PET-MAD-S 1.6 (machine-learned potential) gives Ta₆MoW₃ [Amm2, no. 38] an isotropic shear modulus μ (Hill approximation) of 60.34 GPa, an E_VRH of 161.8 GPa, a Poisson's ratio (Voigt–Reuss–Hill average) of 0.340, a longitudinal wave velocity of the polycrystalline aggregate of 3.848 km/s, a polycrystalline transverse sound velocity of 1.893 km/s and a Θ_D (elastic) of 245.7 K.
PBEsol+DMFT gives RhClI2 [C2/m] a largest long-lived d-shell local moment in the paramagnetic state of 0.000 μB and a max. instantaneous d moment of 1.134 μB.
DFT (PBEsol) predicts that Ta₅W [P4/mmm, no. 123] has a ρ_ab (phonon-limited, 300 K) of 10.67 μΩ·cm, a phonon resistivity ρ_ph parallel to c at T = 300 K of 17.97 μΩ·cm, an e-ph coupling constant of 0.682 and an average distance an electron travels between collisions at 300 K of 5.036 nm.
vdW-DF-cx gives As₂S₂Se [R3̄m, no. 166] (remark: without LO-TO splitting) a top zone-centre optical mode of 313 cm-1.
r2SCAN+D3(BJ) gives Hg2Te2Se3S [Cm] a V/N of 27 Å³ per atom.
rVV10 predicts that GeTiS₂Se₂ [P3m1, no. 156] has a bulk modulus K of 38 GPa.
DFT (r2SCAN) predicts that TaNbIr₄Al₆ [I4/mmm, no. 139] has an electronic density of states near the Fermi level (within about 0.4 eV) of 0.235 states/eV per atom.
MS0 predicts that InZrCu₄ [F4̄3m, no. 216] has an electronic density of states near the Fermi level (within about 0.2 eV) of 0.565 states/eV per atom.
DFT (r2SCAN) gives Ta₄Pt [Fmmm, no. 69] a V/N of 17 Å³ per atom.
PET-MAD-S 1.6 (machine-learned potential) predicts that Pt₂CuGa [Cmmm, no. 65] has a heat of formation of -0.5 eV atom⁻¹.
MACE-MPA-0 (machine-learned potential) predicts that In₂Ga₂AsP₂Sb [P2, no. 3] (remark: without LO-TO splitting) has a top zone-centre optical mode of 307 cm-1.
hybrid DFT (HSE06) gives Sr2MnSnO6 [I4/m] a cell length a of 5.508 angstrom, a c lattice constant of 7.900 angstrom, a calculated density of 6.164 g/cm^3, an average distance from each atom to its closest neighbor of 2.050 angstrom, a shortest O–X distance (X in the first shell) of 1.897 angstrom and a longest O–neighbour distance in the first coordination sphere of 2.047 angstrom.